formula & symmetry & case & theory & volume [Å³ per atom] \\
\hline
K2 La2 O7 Sr3 & Immm & -1.2% uniaxial strain along [100] & PBEsol & 18.0 \\
LiLaZrTiO6 & P2/m & - & PBE+U & 12.7 \\